First-principles data

Q: What does r2SCAN+rVV10 shifted to the HSE06 gap give for PrHI<sub>2</sub> (R3m)?
A: The long-wavelength index of refraction is 2.29, the high-frequency relative permittivity is 5.25, the refractive index at 589 nm is 2.40, the long-wavelength Δn is 0.024, the birefringence value (Δn) at λ = 589 nm is 0.038 and the constringence is 16.

Task: estimate the r2SCAN+rVV10 result for Rb4AuBr3 (Cmmm).
Answer: volume 40.2 Å³ per atom

Task: estimate the DFT-r2SCAN result for Lu<sub>5</sub>Co<sub>4</sub>Ge<sub>10</sub> (P4/mbm).
Answer: D(E<sub>F</sub>) 0.43 per eV per atom

Q: What does DFT-r2SCAN give for BaCuIn<sub>2</sub> (Cmcm)?
A: The G is 22.9 GPa, the Young's modulus is 58.3 GPa, the Poisson's ratio σ is 0.27, the volumetric mass density is 6.56 g/cm³, the K is 42.5 GPa and the universal elastic anisotropy (A<sub>U</sub>) is 0.51.

Task: estimate the DFT-r2SCAN result for La<sub>4</sub>Pd<sub>2</sub>Ga<sub>5</sub> (P2/m).
Answer: V<sub>zz</sub> at the Pd nucleus 15.4 ×10²¹ V/m², quadrupole asymmetry parameter for palladium 0.42, magnitude of the Pd quadrupole coupling constant 245 MHz and max. NQR freq. (Pd) 71.2 MHz

Q: What does DFT-r2SCAN give for YPdGa (P-6m2)?
A: The free-carrier plasma energy without interband screening is 5.23 eV, the minimum principal-axis bare plasma energy ħω_p,min is 4.95 eV, the energy of the lowest plasmon mode is 12.92 eV, the plasmonic quality factor −ε<sub>1</sub>/ε<sub>2</sub> at 633 nm is 0.76, the percentage of solar radiation absorbed by an opaque slab is 35 % and the visible transmittance T<sub>vis</sub> at a film thickness of 10 nm is 38 %.

Q: What does r2SCAN+rVV10 give for Ba<sub>2</sub>NiZrS<sub>5</sub> (Cmc2<sub>1</sub>)?
A: The incompressibility is 50 GPa.

Q: What does DFT-r2SCAN give for La<sub>4</sub>CuAu (Pnma)?
A: The ρλ along the worst axis is 66.6 ×10⁻¹⁶ Ω m².